Crystal	Space group	Case	Method	Remark	Result
trigonal TiSnPtSe6	No. 149	-	rVV10	without LO-TO splitting	maximum zone-center phonon frequency (no LO-TO splitting) 212 cm^-1
C1b MnPtSn	-	-	HSE12s	-	computed energy band gap 0.0 eV
monoclinic Sn2Ge2SeTe3	No. 6	-	DFT-HSE06	-	computed energy band gap 0.7 eV
(101) tetragonal CuAlSe2 surface	No. 84	8.3 Å film	DFT (LDA)	-	ionization potential (IP) 5.8 eV
Ta5Te4	I4/m	-	MACE-MPA-0 (machine-learned potential)	-	bulk elastic modulus 22 GPa
AlB2-type TaB2	No. 191	Te substitutional on B, 1 in 16	HSEsol	-	electronic density of states near the Fermi level (within about 0.4 eV) 0.290 states/eV per atom
(11-20) trigonal Hf2TaC2N surface	No. 156	9.6 Å film	DFT-HSE06	-	electronic density of states near the Fermi level (within about 0.2 eV) 0.249 states/eV per atom
monoclinic La8As3PSe4	No. 5	-	DFT-HSE06	doubtful: it includes the strain energy of another functional's geometry	alloy formation enthalpy from the C2/c parent compounds La2AsSe and La2PSe 0.553 meV/atom
ZrRh8Sb2	Immm	(001) surface, 12.1 Å film	DFT-PBEsol	-	electronic density of states near the Fermi level (within about 0.2 eV) 1.062 states/eV per atom
AsO2	Pnma	-	HSE06+D3	-	computed energy band gap 5.5 eV
triclinic Ga2Al2S2Te3Se	No. 1	-	PET-OMAD-S (machine-learned potential)	-	bulk elastic modulus 25 GPa
BeHgZn2S4	R3m	-	DFT-PBEsol	without LO-TO splitting	maximum zone-center phonon frequency (no LO-TO splitting) 590 cm^-1
Bi2Sb2SeTe5	C2/m	Pb substituting for Bi, 1 in 6	rVV10	-	ΔE_sub 0.2 eV
cubic Sr4Ag3AuBi4	No. 215	-	SevenNet-l3i5 (machine-learned potential)	-	bulk elastic modulus 43 GPa
triclinic In2Ga5P6As	No. 1	Sn substitutional on In (next to 2 As and 2 P), 1 in 4	mBEEF	doubtful: it includes the strain energy of another functional's geometry	ΔE_sub 1.5 eV
IrPTe	-	(100) film, about 10 Å thick (on the ordered crystal's own axes), with S for the outermost Te	rMGGAC	-	workfunction 4.9 eV